DFT results

## α-ZrI₂, atomically thin sheet, 1-layer
r²SCAN+D3(BJ) results
electron affinity: 3.78 eV

## MgCaSb (space group I4/mmm, No. 139), (100) slab, t_film = 4.4 Å
HISS results
electron affinity: 3.03 eV

## SrO₂ (space group C2/c, No. 15), (010) slab, t_film = 5.7 Å
HISS results
electron affinity: 0.96 eV

## LuHOSe (space group P2₁/m, No. 11), (010) slab, t_film = 3.9 Å
HSE06 results
electron affinity: 1.85 eV

## WYN₃ (space group Pmc2₁, No. 26), (010) slab, t_film = 11.8 Å
HSE06 results
electron affinity: 3.29 eV

## Cd₃MgS₃Se (space group P3m1, No. 156), (112̄0) slab, t_film = 8.3 Å
r2SCAN results
electron affinity: 3.90 eV

## CaTlSCl (space group R3m), sheet, 1 layer
TASK results
remark: doubtful
electron affinity: 3.12 eV

## VCoO₄ (space group C2/m, No. 12), (001) slab, t_film = 11.8 Å
HSE06 results
electron affinity: 4.99 eV

## MoCu₂Se₄ (space group I4̄2m, No. 121), atomically thin sheet, 1-layer
HSE06 results
electron affinity: 4.16 eV

## AlBiO₃, (100) slab, thickness t ≈ 8 Å (ordered-cell indices), Y substitution at the outermost Bi sites
r2SCAN results
electron affinity: 2.98 eV

## AlZnAsS (space group R3m, No. 160), (112̄0) slab, t_film = 9.8 Å
r2SCAN results
electron affinity: 3.84 eV

## LuFrSe₂, (112̄0) slab, roughly 8 angstroms thick, using the ordered phase's crystallographic axes
BEEF-vdW results
electron affinity: 2.52 eV

## Al₂B₃P₄As (space group R3m, No. 160), (112̄0) slab, t_film = 3.5 Å
HISS results
electron affinity: 4.27 eV

## In2Ga3P2Sb3 (space group Cm), (010) surface, 4.2 Å film
r2SCAN results
electron affinity: 3.62 eV

## TaYN₂O (space group Pmc2₁, No. 26), (110) slab, t_film = 6.3 Å
r2SCAN results
electron affinity: 3.75 eV

## RbZnP (space group P63/mmc), (11-20) surface, 10.1 Å film
HISS results
electron affinity: 2.03 eV